## FePdNi (I4mm)
GGA-PBEsol results
longitudinal sound speed in the polycrystalline material: 5.662 km/s
transverse elastic wave velocity in the polycrystal: 2.935 km/s
Debye temperature from elastic wave velocities: 424.6 K

## Mg6GeO8 (Fm-3m)
rigid-ion Morse (force field) results
longitudinal sound speed in the polycrystalline material: 8.327 km/s
transverse elastic wave velocity in the polycrystal: 4.774 km/s
Debye temperature from elastic wave velocities: 729.2 K

## MoPtNi2 (I4/mmm)
GGA-PBEsol results
longitudinal sound speed in the polycrystalline material: 5.552 km/s
transverse elastic wave velocity in the polycrystal: 2.815 km/s
Debye temperature from elastic wave velocities: 402.6 K

## MgPbF6 (Fm-3m)
PET-MAD-S 1.6 (machine-learned potential) results
longitudinal sound speed in the polycrystalline material: 5.390 km/s
transverse elastic wave velocity in the polycrystal: 2.864 km/s
Debye temperature from elastic wave velocities: 373.9 K

## VMnAl2 (F-43m)
PET-OMat-S (machine-learned potential) results
longitudinal sound speed in the polycrystalline material: 6.523 km/s
transverse elastic wave velocity in the polycrystal: 3.250 km/s
Debye temperature from elastic wave velocities: 461.6 K

## InNbCu4 (F-43m)
PET-OMat-S (machine-learned potential) results
longitudinal sound speed in the polycrystalline material: 4.468 km/s
transverse elastic wave velocity in the polycrystal: 2.013 km/s
Debye temperature from elastic wave velocities: 277.9 K

## TiTaMnIr (F-43m)
MACE-MPA-0 (machine-learned potential) results
longitudinal sound speed in the polycrystalline material: 4.933 km/s
transverse elastic wave velocity in the polycrystal: 2.531 km/s
Debye temperature from elastic wave velocities: 344.6 K

## Hf5ZrAuSn (Pmm2)
GGA-PBEsol results
longitudinal sound speed in the polycrystalline material: 4.087 km/s
transverse elastic wave velocity in the polycrystal: 2.309 km/s
Debye temperature from elastic wave velocities: 280.2 K

## RuIrGa2 (Fm-3m)
PET-OMAD-S (machine-learned potential) results
longitudinal sound speed in the polycrystalline material: 5.052 km/s
transverse elastic wave velocity in the polycrystal: 2.643 km/s
Debye temperature from elastic wave velocities: 369.7 K

## Zn3In3As2PTe3 (Cm)
HISS results
longitudinal sound speed in the polycrystalline material: 4.258 km/s
transverse elastic wave velocity in the polycrystal: 2.350 km/s
Debye temperature from elastic wave velocities: 257.6 K

## Fe7Pd (Im-3m)
SevenNet-0 (machine-learned potential) results
longitudinal sound speed in the polycrystalline material: 5.544 km/s
transverse elastic wave velocity in the polycrystal: 2.612 km/s
Debye temperature from elastic wave velocities: 381.5 K

## ZrTa2Rh9 (P-3m1)
HSE results
longitudinal sound speed in the polycrystalline material: 6.103 km/s
transverse elastic wave velocity in the polycrystal: 3.499 km/s
Debye temperature from elastic wave velocities: 474.9 K

## VP4 (C2/m)
GGA-PBEsol results
longitudinal sound speed in the polycrystalline material: 8.336 km/s
transverse elastic wave velocity in the polycrystal: 5.106 km/s
Debye temperature from elastic wave velocities: 678.3 K

## CsRbAu2H6 (I-4m2)
GGA-PBEsol results
longitudinal sound speed in the polycrystalline material: 2.131 km/s
transverse elastic wave velocity in the polycrystal: 1.201 km/s
Debye temperature from elastic wave velocities: 156.6 K

## Pd3Au3Cu3In2Sn (P-1)
GGA-PBEsol results
longitudinal sound speed in the polycrystalline material: 3.919 km/s
transverse elastic wave velocity in the polycrystal: 1.590 km/s
Debye temperature from elastic wave velocities: 213.8 K

## half-Heusler LiMgSb
PET-OMAD-S (machine-learned potential) results
longitudinal sound speed in the polycrystalline material: 4.442 km/s
transverse elastic wave velocity in the polycrystal: 2.635 km/s
Debye temperature from elastic wave velocities: 301.7 K